Calculated properties

formula  space group  method  result
RbKSiSe3  C2/m  r2SCAN + spin-orbit coupling  valence-band spin splitting 0.00 meV; linear-in-k valence-band spin-splitting parameter 0.00 eV Å; conduction-band spin splitting 0.00 meV; spin-splitting coefficient α for conduction electrons 0.00 eV Å
MgCdGa₄S₈  P-4  r2SCAN meta-GGA  conduction-band effective mass 0.27 m0
Ni4Al11  P-1  r2SCAN meta-GGA  absorption cross section per unit volume of a small sphere in water from 400 to 700 nm 12 μm²/μm³; absorption cross section per unit volume of a small sphere in water from 700 to 1350 nm 3.1 μm²/μm³
WNi2Zn  P4/mmm  r2SCAN meta-GGA  reflectance at 450 nm 48 %; reflectance at 550 nm 56 %; reflectance at 633 nm 61 %; reflectance at 650 nm 61 %